Computed values

triclinic Fe1 S4 W3 (P-1) / HSE06 hybrid DFT / theoretical band gap: 0.82 eV